First-principles data

Q: What does PBEsol ΔSCF on r2SCAN+rVV10 geometries give for a C atom (bonded to 2 H, C and Ru; one of 2 alike) of intact adsorbed tricarbonyl(2,3-dimethylbutadiene)ruthenium on clean (110) surface of RuAl (θ = 1.00 nm⁻²) (remark: not checked against measurements; at best metastable, as a reacted form is lower)?
A: The core-level C 1s binding-energy shift (relative to C bonded to 2 H, C and Ru in gaseous Ru(dmbd)(CO)3, after adding the adsorbate-free surface's work function) is -1.35 eV.

Task: estimate the r2SCAN-D4//ωB97X-D3(BJ) result for InFCl⁻ formation by electron attachment to gas-phase InFCl₂ with loss of a neutral chlorine atom (remark: not checked against measurements).
Answer: thermochemical threshold energy at 0 K 0.44 eV

Q: What does HSE06 on r2SCAN geometries give for an O atom (bonded to 2 In and 1 Ga; 3.09 Å from the defect) at an O vacancy holding one H (charge +1; as H on metal; the missing O was bonded to 2 In and 1 Ga; nearest metals Ga at 1.8 Å, In at 2.2 Å, In at 3.0 Å, Ga at 3.7 Å and Ga at 3.7 Å) in amorphous InGaZnO₄ (remark: such values missed their lab check; a learned potential made the glass)?
A: The quadrupole coupling C_Q of ¹⁷O is 4.42 MHz.

Q: What does ωB97M-V//ωB97X-D3(BJ) give for the gas-phase dissociative electron attachment e⁻ + cyclopentanone → C5H7O (SMILES O=C1[CH]CCC1) + H⁻ (remark: not checked against measurements)?
A: The thermochemical threshold energy at 0 K is 3.10 eV.

Q: What does transition-state theory on r2SCAN+rVV10 give for the reaction Mo(CO)6 → Mo(CO)5* + CO at a full inhibitor layer of benzotriazole (bound by benzotriazole + OH* → C6H4N3* + H2O; 3.6 per nm²) on a-Al₂O₃ (7.2 OH/nm²) (1.11 nm² periodic slab, gas held at 10 Pa) (remark: not checked against measurements; from a constrained structure, not a true saddle; one patch of a glass that a learned potential made; the slab has a lower form; with estimated vibrations)?
A: The log10 of the prefactor of the reaction from the adsorbed state in s⁻¹ (250 °C) is 12.3 and the log10 of the rate constant of the reaction from the adsorbed state in s⁻¹ (250 °C) is -43.9.

Q: What does RPBE//r2SCAN+rVV10 give for the ligand transfer O* + CF4 → O-CF3* + F*, which hands F to a top Zn atom (originally bonded to 3 O) on bare wurtzite ZnO(10-10) (1.34 nm² cell) (remark: not checked against measurements)?
A: The activation barrier (from the adsorbed state) is 2.32 eV, the transition-state energy (relative to the separated reactants) is 2.50 eV, the reverse barrier is 3.29 eV and the overall barrier (largest rise from any state to a later one) is 2.50 eV.

Q: What does r2SCAN-D4//ωB97X-D3(BJ) give for the PtBr(CO)⁺ + Br + 2e⁻ channel in electron ionization of gaseous PtBr₂(CO) (remark: not checked against measurements)?
A: The thermochemical threshold energy at 0 K is 12.02 eV.

Task: estimate the DFT (r2SCAN) result for a hydroxyl's O at interstitial H (charge +1) in amorphous In-Zn mixed oxide with a molar In-to-Zn ratio of 1:5 (remark: such values missed their lab check; a learned potential made the glass; most sites include a lasting rearrangement of the glass).
Answer: size of the quadrupole coupling C_Q of ¹⁷O (mean over 8 sites) 5.75 MHz, size of the quadrupole coupling C_Q of ¹⁷O (lowest of 8 sites) 3.23 MHz, size of the quadrupole coupling C_Q of ¹⁷O (highest of 8 sites) 6.87 MHz and scatter (1σ) of the size of the quadrupole coupling C_Q of ¹⁷O (over 8 sites) 1.23 MHz

Task: estimate the transition-state theory on HSE06-D3(BJ)//r2SCAN+rVV10 result for the reaction [CH3O3S]* + HfCp(NMe2)3 → NMe2* + [CH3O3S]Hf(C5H5)(NMe2)2 (HfCp(NMe2)3 = (cyclopentadienyl)tris(dimethylamido)hafnium) at a full inhibitor layer of methanesulfonic acid (bound by MeSO3H + NH2* → CH3SO3* + NH3; 3.4 per nm²), less one molecule per cell, on amorphous Si₃N₄ with 4.3×10¹⁴ cm⁻² NH₂ and 4.3×10¹⁴ cm⁻² NH (1.16 nm² periodic slab, gas held at 10 Pa) (remark: not checked against measurements; a higher saddle may lie on the way; an unconfirmed saddle; its edge-sharing tetrahedra may be unusually reactive; one patch of a glass that a learned potential made; the slab has a lower form; with estimated vibrations).
Answer: log10 of the net rate per site in s⁻¹, ignoring competing reactions (150 °C) -32.0, log10 of the net rate per site in s⁻¹, ignoring competing reactions (250 °C) -26.7 and log10 of the net rate per site in s⁻¹, ignoring competing reactions (350 °C) -23.1

Q: What does DD-r2SCAN give for an In vacancy defect (Vac_In) in CuAu-type In₀.₅Ga₀.₅As (spin-polarized, total moment 2 μB at charge state -1 and 1 μB at charge state -2) (remark: such values missed their lab check)?
A: The relaxation energy (charge -1, from the geometry of charge -2) is 0.13 eV, the Huang Rhys factor (charge -1, from the geometry of charge -2) is 12, the effective phonon energy (charge -1, along the -1/-2 configuration coordinate) is 10 meV, the relaxation energy (charge -2, from the geometry of charge -1) is 0.16 eV, the Huang Rhys factor (charge -2, from the geometry of charge -1) is 14 and the effective phonon energy (charge -2, along the -1/-2 configuration coordinate) is 11 meV.

Task: estimate the DFT (r2SCAN) result for hydrogen interstitial close to the amorphous HfO₂/amorphous InGaZnO₄ interface (on the a-InGaZnO₄ side, 1.0 Å from interface 2, bonds: 1 O at charge +1, 1 Hf and 2 Zn at charge -1, Fermi level at the valence band maximum of a-InGaZnO₄, chemical potential from H₂ molecules) (remark: one site in one model; not checked against measurements).
Answer: formation energy (charge +1) -2.79 eV and formation energy (charge -1) 3.51 eV

Q: What does r2SCAN-D4//ωB97X-D3(BJ) give for the gas-phase dissociation AlMe2(hfac) → AlMe(hfac) + CH3 (hfac: hexafluoroacetylacetonato) (remark: not checked against measurements)?
A: The bond dissociation energy at 0 K is 2.39 eV.

Q: What does r2SCAN+rVV10 give for S adatom on freestanding monolayer 1T-HfS₂?
A: The most stable charge with Fermi level in mid gap is 0.00 e.

Task: estimate the hybrid DFT (HSE06) result for the lithium zinc germanide Li₂ZnGe (space group P6₃/mmc, hexagonal) (crystal structure from r2SCAN).
Answer: product ρλ of resistivity and mean free path (constant mean free path, along a) 41.3 ×10⁻¹⁶ Ω m², product ρλ of resistivity and mean free path (constant mean free path, along c) 168 ×10⁻¹⁶ Ω m² and product ρλ of resistivity and mean free path (constant mean free path, from the conductivity's mean over directions) 55.1 ×10⁻¹⁶ Ω m²

Task: estimate the transition-state theory on r2SCAN+rVV10 result for the reaction AsH3(g) + CH3* → AsH2* + CH4(g) (exchange with a surface group; the molecule's H atom bonds to the surface group's C atom, and the rest of the molecule stays on the surface) at a surface Al atom on AlAs (110) surface, otherwise clean (adjacent As-H group, surface supercell of 1.36 nm²) (remark: not checked against measurements; the barrier may be largely the molecule's release from another site).
Answer: log10 of the rate of crossing the barrier in s⁻¹ (from the gas at 1 Torr, per free site, 400 °C) -4.3, log10 of the rate of crossing the barrier in s⁻¹ (from the gas at 1 Torr, per free site, 550 °C) -3.2, log10 of the rate of crossing the barrier in s⁻¹ (from the gas at 1 Torr, per free site, 700 °C) -2.3, log10 of the rate constant of crossing the barrier in s⁻¹ (from the adsorbed state, 400 °C) -0.3, log10 of the rate constant of crossing the barrier in s⁻¹ (from the adsorbed state, 550 °C) 1.9 and log10 of the rate constant of crossing the barrier in s⁻¹ (from the adsorbed state, 700 °C) 3.4

Task: estimate the harmonic transition-state theory on r2SCAN+rVV10//rev-vdW-DF2 result for the reaction MoO2(NH3)Br2* → MoO2(NH3)Br* + Br* on Mo/N-terminated β-Mo2N(001) (remark: the same calculation in rev-vdW-DF2 missed its lab check on barriers; further bonds break past the saddle).
Answer: log10 of the forward rate constant in s⁻¹ (200 °C) 8.3, log10 of the forward rate constant in s⁻¹ (300 °C) 9.2, log10 of the forward rate constant in s⁻¹ (400 °C) 9.8 and log10 of the backward rate constant in s⁻¹ (300 °C, per site at unit coverages) 9.2

Q: What does HSE06 on r2SCAN geometries give for carbon on the gallium sublattice at the As-core 30° Shockley partial dislocation in gallium arsenide (space group F4̄3m, cubic) (Burgers vector 1/6⟨112⟩, line along ⟨110⟩, glide plane (111), core structure: glide set, with its core atoms paired along the line, one defect per 16.0 Å of line) (remark: the same calculation in r2SCAN missed its lab check in Si)?
A: The binding energy to the dislocation (positive if they attract, Fermi level 0.12 eV above the valence band) is 0.40 eV and the binding energy to the dislocation (positive if they attract, Fermi level 0.93 eV above the valence band) is 0.88 eV.

Task: estimate the rev-vdW-DF2 result for Sn substituting for one Si atom in the outermost atomic layer of Si-terminated IrSi(011) (axes chosen so that b < a < c) (remark: this method missed its lab check on pure metals).
Answer: substitution energy (Sn taken from solid α-Sn, Si returned to solid Si) 0.22 eV

Q: What does DD-RSH-CAM give for a Cr atom occupying a Ba lattice site (Cr_Ba) in tetragonal perovskite barium titanate (remark: the perfect host is probably unstable at 0 K)?
A: The distance from the Cr atom to its nearest neighbour, O (charge +3) is 1.51 Å, the displacement of the Cr atom from the lattice site (charge +3) is 1.24 Å, the distance from the Cr atom to its nearest neighbour, O (charge +1) is 1.85 Å, the displacement of the Cr atom from the lattice site (charge +1) is 1.22 Å, the distance from the Cr atom to its nearest neighbour, O (charge 0) is 2.02 Å and the displacement of the Cr atom from the lattice site (charge 0) is 1.24 Å.

Q: What does RPBE ΔSCF on r2SCAN+rVV10 geometries give for a C atom (bonded to 4 C) of intact adsorbed dicobalt hexacarbonyl tert-butylacetylene on Ir(111), with a quarter layer of O in fcc hollows (2×2) (coverage 0.98 per nm²) (remark: not checked against measurements; at best metastable, as a reacted form is lower)?
A: The core-level C 1s binding-energy shift (relative to C bonded to 4 C in gaseous CCTBA, after adding the adsorbate-free surface's work function) is -0.56 eV.

Q: What does HSE06 (partly with r2SCAN force constants) + T-matrix and Boltzmann transport give for a Fe atom occupying a Si lattice site (Fe_Si) in 4H-silicon carbide (space group P6₃mc, hexagonal) (4H phase, 1×10²⁰ defects/cm³ on Si h sites, -1 charge state, spin moment 5 μB each, excluding scattering by free carriers, isotropic average) (remark: the same calculation in r2SCAN missed its lab check on dopants that give free carriers; the defect's scattering is probably a little low; leaves out scattering by the defect's spin or reorientation)?
A: The lattice thermal conductivity at 300 K (free paths limited by boundaries to 20 nm) is 26.1 W/(m K), the lattice thermal conductivity at 300 K (free paths limited by boundaries to 100 nm) is 57.2 W/(m K) and the lattice thermal conductivity at 300 K (free paths limited by boundaries to 1000 nm) is 112 W/(m K).

Q: What does DFT (r2SCAN) give for O at the Ru(0001)/TiN(111) coincidence interface with N-terminated TiN (most stable interstitial site, 1.01 nm² per solute atom, 16:13 coincidence of surface unit cells, 13.9° in-plane rotation, strain in TiN of 0.3% and 0.3%) (remark: not checked against measurements; an idealized interface, with no sites tried inside the TiN)?
A: The segregation energy from an interstitial site in bulk Ru (negative if bound) is -0.93 eV.

Q: What does DFT (r2SCAN) give for Mn impurity at the (101̄3) symmetric tilt boundary with [12̄10] tilt axis in hexagonal close-packed Ru (substitutional at a Ru site 3.6 Å from the GB plane, one solute per 0.67 nm²) (remark: this method missed its lab check)?
A: The segregation energy from a substitutional site in bulk Ru (negative if bound) is 0.01 eV.

Task: estimate the HSE06-D3(BJ)//r2SCAN+rVV10 result for bis(cyclopentadienyl)ruthenium adsorbed on a full inhibitor layer of butylphosphonic acid (bound by BuPO3H2 + OH* → PC4H10O3* + H2O; 3.4 per nm²), less one molecule per cell, on a-SiO₂ (4.1 OH/nm²) (slab cell with a surface area of 1.45 nm²) (remark: not checked against measurements; one patch of a glass that a learned potential made; the slab has a lower form).
Answer: molecular adsorption energy (negative if bound) -0.98 eV